First-principles data

HSE06 predicts that tetragonal NbW in P4/nmm has a density of states within about 0.4 eV of the Fermi level of 0.597 states/eV per atom.

HSE06 gives Sc$_\text{Ta}$ in tetragonal Ta$_2$Nb$_2$Ru in I4/mmm (1 in 10) a density of states within about 0.4 eV of the Fermi level of 0.547 states/eV per atom.

PBEsol gives Si substituting for Ga in V4NiGaC2 in P-6m2 (1 in 4) a density of states within about 0.4 eV of the Fermi level of 0.626 states/eV per atom.

HSE06 predicts that Ta substituting for Sc (10-fold site) in Sc3FeSi3 in C2/m (1 in 18) has a density of states within about 0.4 eV of the Fermi level of 0.379 states/eV per atom.

PBEsol predicts that Pb substituting for Si (9-fold site) in α-Ta5Si3 in I4/mcm (16.7% Pb) has a density of states within about 0.4 eV of the Fermi level of 0.397 states/eV per atom.

r²SCAN predicts that Ag$_\text{Al}$ in gamma-TiAl (1 in 16) has a density of states within about 0.4 eV of the Fermi level of 0.834 states/eV per atom.

AM05 gives Hf$_\text{Y}$ in monoclinic MgY$_2$Ni$_9$ in C2/m (1 in 6) a density of states within about 0.4 eV of the Fermi level of 1.063 states/eV per atom.

OFR2 predicts that orthorhombic FeCoSi in Pnma has a density of states within about 0.4 eV of the Fermi level of 0.942 states/eV per atom, a spin polarisation near the Fermi level of -38.75 % and a largest spin moment on one atom of 1.898 μB.

PBEsol gives In$_\text{Pd}$ in orthorhombic LaCoPdP$_2$ in Cmme (1 in 6) a density of states within about 0.4 eV of the Fermi level of 0.393 states/eV per atom.

r²SCAN predicts that S$_\text{N}$ (next to 2 Cr) in orthorhombic U$_2$CrN$_3$ in Immm (6.67% S) (remark: doubtful: the cells may be in different spin or electronic states, so their differences needn't come from the stated change) has a density of states within about 0.4 eV of the Fermi level of 0.814 states/eV per atom, a spin polarisation near the Fermi level of 49.63 %, a net spin moment of the cell of 19.48 μB and a largest spin moment on one atom of 2.142 μB.

HISS predicts that Ni substituting for Fe in L12 Fe3Pt in Pm-3m (1 in 24) (remark: doubtful: the cell isn't fully relaxed) has a density of states within about 0.4 eV of the Fermi level of 0.324 states/eV per atom, a spin polarisation near the Fermi level of -43.00 %, a net spin moment of the cell of 76.3 μB and a largest spin moment on one atom of 3.458 μB.

HSE06 predicts that orthorhombic Ti$_4$N$_3$ in Cmmm has a density of states within about 0.4 eV of the Fermi level of 0.388 states/eV per atom.

HSE06 gives neutral v$_\text{Mo}$ (next to 4 Nb and 4 Ta) in orthorhombic ordered Ta$_{0.25}$Nb$_{0.75}$Mo in Pmmm (32-atom cell) a density of states within about 0.4 eV of the Fermi level of 0.658 states/eV per atom.

r²SCAN predicts that rhombohedral Pt$_2$PdSi$_4$ in R$\bar{3}$m has a density of states within about 0.4 eV of the Fermi level of 0.293 states/eV per atom.

optB88-vdW gives Pd$_\text{Cu}$ (13-fold site) in hexagonal Ni$_2$Cu$_7$ in P$\bar{6}$2m (4.76% Pd) a density of states within about 0.4 eV of the Fermi level of 0.683 states/eV per atom.

r²SCAN predicts that orthorhombic CuPt$_2$NiAl$_4$ in Pmmm has a density of states within about 0.4 eV of the Fermi level of 0.283 states/eV per atom and an energy of mixing from Pt3NiAl4 and Cu3NiAl4 in the P4/mmm structure of -16.62 meV/atom.